Calculated properties

| formula | space group | functional | result |
|---|---|---|---|
| β-Fe2Mo3O12 | - | r2SCAN+U, with HSE06's ε∞ | highest vibration at Γ, with the longitudinal shift 1004 cm⁻¹; largest principal refractive index 1.92 |
| alpha-NiMoO4 | - | r2SCAN+U, with HSE06's ε∞ | highest vibration at Γ, with the longitudinal shift 1024 cm⁻¹ |
| defect chalcopyrite MnGa2Se4 | - | r2SCAN, with HSE06's ε∞ | highest vibration at Γ, with the longitudinal shift 275 cm⁻¹ |
| Li1 O6 V3 | No. 146 | r2SCAN+U, with HSE06's ε∞ | highest vibration at Γ, with the longitudinal shift 832 cm⁻¹ |
| Ca3 Fe1 O6 Rh1 | No. 167 | r2SCAN, with HSE06's ε∞ | highest vibration at Γ, with the longitudinal shift 685 cm⁻¹ |
| Ca2 Cu1 O3 | No. 71 | r2SCAN+U, with HSE06's ε∞ | highest vibration at Γ, with the longitudinal shift 748 cm⁻¹; static birefringence 0.514 |
| distorted infinite-layer CaFeO2 | - | r2SCAN, with HSE06's ε∞ | highest vibration at Γ, with the longitudinal shift 709 cm⁻¹ |
| spinel Fe2GeO4 | - | r2SCAN+U, with PBEsol+U's ε∞ | highest vibration at Γ, with the longitudinal shift 743 cm⁻¹ |
| tetragonal Ba2YCu3O6 | No. 123 | r2SCAN+U, with HSE06's ε∞ | highest vibration at Γ, with the longitudinal shift 669 cm⁻¹; static birefringence 0.0578 |